zinc-blende InSb (F-43m), (110) surface, 9.3 Å film by PBEsol (remark: doubtful: it includes the strain energy of another functional's geometry) => γ_surf 0.4 J/m2
hcp Co (P63/mmc), (0001) surface, 18.1 Å film by EAM (force field) => γ_surf 2.3 J/m2 [expt.: Co (β (HCP), P63/mmc): mean surface energy = 2.1 J/m²]
CaHF (F-43m), (110) surface, 7.6 Å film by PET-MAD-S 1.6 (machine-learned potential) => γ_surf 0.7 J/m2
orthorhombic LaScO3 (Pnma), (001) surface, 5.7 Å film by PBE => γ_surf 1.1 J/m2
TiSi (Cmmm), (010) surface, 6.3 Å film by WC (remark: doubtful: it includes the strain energy of another functional's geometry) => γ_surf 1.3 J/m2
SSe2Zn3(11-20) (No. 156), 8.0 Å film by PBE+D4 (remark: doubtful: it includes the strain energy of another functional's geometry) => γ_surf 0.5 J/m2
InTi(11-20) (No. 187), 4.6 Å film by PBE => γ_surf 1.0 J/m2
AlAs(110), 6.1 Å film by rSCAN (remark: doubtful: it includes the strain energy of another functional's geometry) => γ_surf 0.9 J/m2
AlTi(11-20) (No. 187), 8.5 Å film by PBEsol => γ_surf 1.7 J/m2
AsFeNa(100) (No. 129), 5.8 Å film by PBEsol (remark: doubtful) => γ_surf 1.1 J/m2
CuGaOS (P3m1), (11-20) surface, 6.9 Å film by MACE-MPA-0 (machine-learned potential) => γ_surf -0.1 J/m2
Rb2S3(100) (No. 36), 11.0 Å film by PBE (remark: doubtful: it includes the strain energy of another functional's geometry) => γ_surf 0.3 J/m2
InB2Sb3 (Imm2), (100) surface, 7.9 Å film by PET-OMAD-S (machine-learned potential) => γ_surf 0.7 J/m2
rock-salt MgTe(001), 17.9 Å film by PET-OMat-S (machine-learned potential) => γ_surf 0.2 J/m2
NaH (Fm-3m), (110) surface, 8.5 Å film by r2SCAN => γ_surf 0.5 J/m2
bcc Au(110), 9.3 Å film by PBE => γ_surf 0.8 J/m2 [expt.: Au (fcc, Fm-3m): mean surface energy = 1.4 J/m² (solid surface tension)]